Computed values

r2SCAN+rVV10 predicts that trigonal zirconium(IV) sulfide [P-3m1, #164] (1T, (0001)[2-1-10] shear, other stresses relaxed) (remark: the indices depend on the axes' setting, which may be turned 180° about c from the usual one) has a length of the most stretched Zr–S bond at 0% shear strain of 2.566 Å, a length of the most stretched Zr–S bond at 1.4% shear strain of 2.566 Å, a length of the most stretched Zr–S bond at 3.5% shear strain of 2.566 Å, a length of the most stretched Zr–S bond at 5.2% shear strain of 2.566 Å, a length of the most stretched Zr–S bond at 6.1% shear strain of 2.566 Å and a length of the most stretched Zr–S bond at 7% shear strain of 2.566 Å.